Simulation summary

## amorphous indium gallium zinc oxide with an atomic ratio of In:Ga:Zn = 2:1:3, O atom (bonded to 2 In and 1 Zn; 3.32 Å from the defect) at an O vacancy holding one H (charge +1; as H on metal; the missing O was bonded to 2 In and 2 Zn; nearest metals Zn at 2.0 Å, In at 2.1 Å, In at 2.4 Å, Zn at 2.5 Å and Zn at 3.5 Å)
LAK on r2SCAN geometries results
remark: such values missed their lab check; a learned potential made the glass
¹⁷O quadrupole coupling constant (C_Q): 5.11 MHz

## Sb-substituted GaAs (F-43m, As-site dopant fraction 6.25%, dopant concentration 1.4×10²¹ cm⁻³), neutral dopants in a periodic supercell, lattice constants fixed at the undoped r2SCAN values, -43m site symmetry
DFT-r2SCAN results
remark: not checked against measurements
average distance from Sb to its nearest neighbors: 2.584 angstrom
Sb offset from the regular lattice position: 0.00 angstrom
mean undoped-host bond length at the substitution site: 2.454 angstrom

## Σ9 (221)[1-10] symmetric tilt GB in fcc Al with substitutional Hg, uniaxial tensile strain along the GB normal at 0 K with fixed transverse dimensions, one mercury atom per 0.48 nm² of GB, bicrystal of 80 sites, 5.6 Å wide at its narrowest, 14 Å between GBs
DFT-r2SCAN results
remark: not checked against measurements
last normal stress before it first gives way: 7.4 GPa

## aqueous deprotonation step [Au(C$_2$O$_4$)(H$_2$O)]⁻ → [Au(C$_2$O$_4$)(OH)]²⁻ + H⁺, ligand, in any protonation state: oxalate
r2SCAN-D4/SMD//B3LYP-D4 with 12 explicit outer waters results
remark: the same calculation in ωB97M-V/SMD missed its lab check; the method's mean absolute error on like measurements is 2.6 log units
pK_a at 25 °C: 6.7

## chlorine-terminated m-HfO$_2$(-111) with a Cl surface density of 9.2 nm⁻², ligand transfer Cl* + H(Me2amd) → Me2amd* + HCl (Me2amd = N,N'-dimethylacetamidinate), which hands Me2amd to a top Hf atom (originally bonded to 4 O and 3 Cl), simulation cell with a 1.31 nm² cross-section parallel to the surface
RPBE//r2SCAN+rVV10 results
remark: r2SCAN+rVV10 missed its lab check on barriers; a far lower form of the product probably exists; a lower path may exist; a surface atom is also pulled from its site; includes the strain of a crowded layer; the saddle may be that of another motion
backward barrier from the adsorbed product state: 0.22 eV

## SiO$_2$(101) (α-cristobalite, OSiMe3: 2.4 nm⁻², OH: 2.4 nm⁻²), Cl atom (bonded to Si; accepting an H bond from O; one of 2 alike) of intact adsorbed SiCl2, 0.61 nm⁻² coverage
PBEsol ΔSCF on r2SCAN+rVV10 geometries results
remark: not checked against measurements; one of several forms of this termination; at best metastable, as a reacted form is lower
Cl 2p3/2 binding energy shift relative to Cl bonded to Si in gas-phase SiCl$_2$: -2.31 eV

## CH$_3$CCH$_2$N(CH$_3$)CH$_3$ adsorbed on the Al-terminated NiAl(100) surface
rev-vdW-DF2 results
remark: this method missed its lab check
formation energy relative to CH$_4$(g), NH$_3$(g) and H$_2$(g): 2.82 eV

## RuCp2 adsorbed on diamond(111), with one H on each top C atom, 1.14 intact molecules per nm²
HSE06-D3//r2SCAN+rVV10 results
remark: not checked against measurements
electronic adsorption energy ΔE$_{ads}$, exothermic negative: -0.52 eV